First-principles data

Task: estimate the LDA result for K2BiSbO4 in C2.
Answer: V/N 17.4 Å^3/atom

Task: estimate the r2SCAN result for monoclinic In₂ScSiS₂ in C2/c, #15 (at 2 GPa).
Answer: V/N 21.3 Å^3/atom